{"formula": "reaction [La(H2O)9]³⁺ + C5H7O2⁻ ⇌ [La(C5H7O2)(H2O)7]²⁺ + 2 H2O in aqueous solution", "case": "ligand, in any protonation state: acetylacetonate", "xc": "r2SCAN-D4/SMD//B3LYP-D4 with no outer waters", "remark": "the same calculation in ωB97M-V/SMD missed its lab check; the method's mean absolute error on like measurements is 8.8 log units", "log K for binding at 25 °C": 11.5}
{"formula": "ligand substitution [Co(H2O)6]³⁺ + HPO4²⁻ → [Co(HPO4)(H2O)5]⁺ + H2O in water", "case": "ligand, in any protonation state: phosphate", "xc": "PBE0-D3(BJ)/SMD//B3LYP-D4 with no outer waters", "remark": "the same calculation in ωB97M-V/SMD missed its lab check; the method's mean absolute error on like measurements is 8.8 log units", "log K for binding at 25 °C": 28.2}
{"formula": "reaction [Pb(H2O)6]²⁺ + C6H4O2²⁻ ⇌ [Pb(C6H4O2)(H2O)2] + 4 H2O in aqueous solution", "case": "ligand, in any protonation state: catecholate", "xc": "PBE0-D3(BJ)/SMD//B3LYP-D4 with no outer waters", "remark": "the same calculation in ωB97M-V/SMD missed its lab check; the method's mean absolute error on like measurements is 8.8 log units", "log K for binding at 25 °C": 30.6}
{"formula": "reaction [Ga(H2O)6]³⁺ + C2H3O3⁻ ⇌ [Ga(C2H3O3)(H2O)4]²⁺ + 2 H2O in aqueous solution", "case": "ligand, in any protonation state: glycolate", "xc": "r2SCAN-D4/SMD//B3LYP-D4 with 12 explicit outer waters", "remark": "the same calculation in ωB97M-V/SMD missed its lab check; the method's mean absolute error on like measurements is 1.9 log units", "log K for binding at 25 °C": 8.3}
{"formula": "the aqueous equilibrium [Al(HO2)2(H2O)4]⁺ + HO2⁻ ⇌ [Al(HO2)3(H2O)3] + H2O", "case": "ligand, in any protonation state: peroxide", "xc": "r2SCAN-D4/SMD//B3LYP-D4 with no outer waters", "remark": "the same calculation in ωB97M-V/SMD missed its lab check; the method's mean absolute error on like measurements is 8.8 log units", "log K for binding at 25 °C": 14.2}
{"formula": "ligand exchange reaction [In(H2O)6]³⁺ + H2PO4⁻ → [In(H2PO4)(H2O)5]²⁺ + H2O in water", "case": "ligand, in any protonation state: phosphate", "xc": "DLPNO-CCSD(T)/CBS//B3LYP-D4 plus ωB97M-V/SMD solvation with no outer waters", "remark": "the same calculation in ωB97M-V/SMD missed its lab check; the method's mean absolute error on like measurements is 9.5 log units", "log K for binding at 25 °C": 10.0}
{"formula": "the aqueous equilibrium [Fe(C3H2O4)(H2O)4]⁺ + C3H2O4²⁻ ⇌ [Fe(C3H2O4)2(H2O)2]⁻ + 2 H2O", "case": "ligand, in any protonation state: malonate", "xc": "ωB97M-V/SMD//B3LYP-D4 with no outer waters", "remark": "this method missed its lab check; the method's mean absolute error on like measurements is 8.1 log units", "log K for binding at 25 °C": 19.3, "ΔG° of reaction at 25 °C [kJ mol⁻¹]": -110.4}
{"formula": "formation of dissolved [Ni(H2P2O7)(H2O)5] from [Ni(H2O)6]²⁺ and H2P2O7²⁻ in water with release of H2O", "case": "ligand, in any protonation state: pyrophosphate", "xc": "ωB97M-V/SMD//B3LYP-D4 with 12 explicit outer waters", "remark": "this method missed its lab check; the method's mean absolute error on like measurements is 1.8 log units", "log K for binding at 25 °C": 5.3, "ΔG° of reaction at 25 °C [kJ mol⁻¹]": -30.2}
{"formula": "[Hg(NH3)4]²⁺ + NH3 = [Hg(NH3)5]²⁺ (aqueous)", "xc": "r2SCAN-D4/SMD//B3LYP-D4 with no outer waters", "remark": "the same calculation in ωB97M-V/SMD missed its lab check; the method's mean absolute error on like measurements is 8.8 log units", "log K for binding at 25 °C": -0.9}
{"formula": "reaction [Sr(H2O)9]²⁺ + F⁻ ⇌ [SrF(H2O)7]⁺ + 2 H2O in aqueous solution", "xc": "r2SCAN-D4/SMD//B3LYP-D4 with no outer waters", "remark": "the same calculation in ωB97M-V/SMD missed its lab check; the method's mean absolute error on like measurements is 8.8 log units", "log K for binding at 25 °C": 12.0}
{"formula": "the aqueous equilibrium [GeF3]⁻ + F⁻ ⇌ [GeF4]²⁻", "xc": "DLPNO-CCSD(T)/CBS//B3LYP-D4 plus ωB97M-V/SMD solvation with no outer waters", "remark": "the same calculation in ωB97M-V/SMD missed its lab check; the method's mean absolute error on like measurements is 9.5 log units", "log K for binding at 25 °C": -4.1}
{"formula": "reaction [Co(H2O)6]²⁺ + C2H4NO2⁻ ⇌ [Co(C2H4NO2)(H2O)4]⁺ + 2 H2O in aqueous solution", "case": "ligand, in any protonation state: glycinate", "xc": "ωB97M-V/SMD//B3LYP-D4 with no outer waters", "remark": "this method missed its lab check; the method's mean absolute error on like measurements is 8.1 log units", "log K for binding at 25 °C": 13.1, "ΔG° of reaction at 25 °C [kJ mol⁻¹]": -75.0}
{"formula": "aqueous-phase ligand exchange [Fe(H2O)6]²⁺ + H3SiO4⁻ → [Fe(H3SiO4)(H2O)5]⁺ + H2O", "case": "ligand, in any protonation state: silicate", "xc": "r2SCAN-D4/SMD//B3LYP-D4 with no outer waters", "remark": "the same calculation in ωB97M-V/SMD missed its lab check; the method's mean absolute error on like measurements is 8.8 log units", "log K for binding at 25 °C": 11.9}
{"formula": "the aqueous equilibrium [Mn(HO2)2(H2O)4]⁺ + HO2⁻ ⇌ [Mn(HO2)2(H2O2)(OH)(H2O)2] + H2O", "case": "ligand, in any protonation state: peroxide", "xc": "ωB97M-V/C-PCM//B3LYP-D4 with no outer waters", "remark": "the same calculation in ωB97M-V/SMD missed its lab check", "log K for binding at 25 °C": 19.8}
{"formula": "aqueous ligand substitution [TiF4(H2O)2] + F⁻ → [TiF5(H2O)]⁻ + H2O", "xc": "r2SCAN-D4/SMD//B3LYP-D4 with no outer waters", "remark": "the same calculation in ωB97M-V/SMD missed its lab check; the method's mean absolute error on like measurements is 8.8 log units", "log K for binding at 25 °C": 20.0}
{"formula": "reaction [Ni(H2O)6]²⁺ + C4H5NO4²⁻ ⇌ [Ni(C4H5NO4)(H2O)3] + 3 H2O in aqueous solution", "case": "ligand, in any protonation state: iminodiacetate", "xc": "r2SCAN-D4/SMD//B3LYP-D4 with 12 explicit outer waters", "remark": "the same calculation in ωB97M-V/SMD missed its lab check; the method's mean absolute error on like measurements is 1.9 log units; a structure keeps a stray imaginary mode", "log K for binding at 25 °C": 14.0}